Simulation summary

According to HSE06@PBE, a sheet of Hf4ZrSe10 [C2/m] (2 layers) has a computed smallest direct gap of 1.823 eV.
According to PBEsol, the (100) surface of alpha-cristobalite-like CO2 [P41212] (6.1 Å film) has a computed smallest direct gap of 4.974 eV.